Computed values

* amorphous SiO2 with 4.1 OH per nm², band of the Si-O stretch of OH bonded to Si (one mode per cell) at the reacting site after the step O-H* + (O)2Hf(NEtMe)2* → (O)3Hf(NEtMe)* + HNEtMe (earlier: Hf(NEtMe)4 binds at O-H and loses NEtMe as HNEtMe, then the grafted group loses NEtMe as HNEtMe to another O-H), 1.5 nm² cell: DFT-PBEsol (remark: not checked against measurements; one small patch, and a learned potential made the glass; the product may have lower forms) infrared intensity (per cell, field normal to the surface) 12 km/mol
* amorphous InGaZnO₄ surface with 6.9 OH groups per nm², band of the Hf-O stretch of O bonded to Hf and two Zn (mixed with the Zn-O stretch of O bonded to Hf and two Zn; skeletal bend at Zn bonded to four O; one mode per cell) at the reacting site after the step O-HfCl3* + H2O → O-HfCl2(OH)* + HCl (earlier: HfCl4 binds at O-H and loses Cl as HCl), 1.2 nm² surface cell: DFT-PBEsol (remark: not checked against measurements; one small patch, and a learned potential made the glass; other bonds also changed, which the equation doesn't show; the product may have lower forms; rough, from few k-points) infrared intensity (per cell, summed over both in-plane directions) 80 km/mol
* fully passivated Si(100)-2×1 with one OH on each dimer atom along one side of the row and one H on each along the other, band of the O-H stretch of OH bonded to Si (one mode per cell) at the reacting site before the step O-H* + O-MoO2Cl* → (O)2MoO2* + HCl (earlier: MoO2Cl2 binds at O-H and loses Cl as HCl), 1.2 nm² surface cell: DFT-PBEsol (remark: not checked against measurements; another conformer than in r2SCAN+rVV10) infrared intensity (per cell, field normal to the surface) 16 km/mol
* hydroxylated monoclinic HfO2(-111), with 2.3 terminal OH and 2.3 bridging OH per nm², band of the bend of OH bonded to two Hf (the highest in wavenumber of 4 such; one mode per cell) at the reacting site after the step O-HfCl3* + H2O → O-HfCl2(OH)* + HCl (earlier: HfCl4 binds at O-H and loses Cl as HCl), 1.3 nm² cell: r2SCAN+rVV10 (remark: not checked against measurements; the product may have lower forms) infrared intensity (per cell, field normal to the surface) 56 km/mol
* (0001) face of beta-Si₃N₄ carrying 6.0 NH₂ sites and 6.0 NH sites per nm², band of the symmetric N-H stretch of weakly hydrogen-bonded NH2 bonded to Si (one mode per cell) at the reacting site before the step N-HfCl(NH2)2* + NH3 → N-Hf(NH2)3* + HCl (earlier: HfCl4 binds at N-H and loses Cl as HCl, then NH3 replaces the grafted group's Cl with NH2, releasing HCl (twice)), 1.5 nm² surface cell: r2SCAN+rVV10 (remark: not checked against measurements) infrared intensity (per cell, field normal to the surface) 1.7 km/mol
* OH-terminated α-Al₂O₃(0001) with 15.3 bridging OH nm⁻², band of the antisymmetric Hf-O stretch of O bonded to two Al and Hf (mixed with the skeletal bend at Al bonded to six O; the higher in wavenumber of 2 such; one mode per cell) at the reacting site after the step O-H* + (O)2HfCl2* → (O)3HfCl* + HCl (earlier: HfCl4 binds at O-H and loses Cl as HCl, then the grafted group loses Cl as HCl to another O-H), 1.4 nm² surface cell: DFT-PBEsol (remark: not checked against measurements; the product may have lower forms; less sure, as it couples to atoms that were held) infrared intensity (per cell, field normal to the surface) 5.5 km/mol
* bare Mo(110), band of the C-H stretch of CH bonded to two C and three Mo (mixed with the C-H stretch of CH bonded to two C, Mo and Pt; the higher in wavenumber of 2 such; one mode per cell) at the reacting site after the step Pt(MeCp)Me3 → Pt(MeCp)Me2* + Me*, 1.1 nm² cell: DFT-PBEsol (remark: not checked against measurements; other bonds also changed, which the equation doesn't show; the product may have lower forms) infrared intensity (per cell, field normal to the surface) 0.2 km/mol